First-principles data

PET-OMat-S (machine-learned potential) predicts that CdCu3O4 [Pm] (at 15 GPa) has an atomic volume of 10 Å^3/atom.
LDA predicts that Ni4N [P-43m] (+2% biaxial strain in the (001) plane) has an atomic volume of 10 Å^3/atom.